[r2SCAN+U] tetragonal Cs5CoCl4F4 in P4/mmm, No. 123: heat of formation = -2.36 eV atom⁻¹
[r2SCAN+rVV10] tetragonal Mn-Rh-Pt compound MnRhPt2 in P4/mmm, No. 123: heat of formation = -0.44 eV atom⁻¹
[r2SCAN] orthorhombic Re-Ni-Ir compound ReNi2Ir in Pmmn, No. 59: heat of formation = -0.03 eV atom⁻¹
[PBEsol] FeTiSiO5 in Cc: heat of formation = -2.45 eV atom⁻¹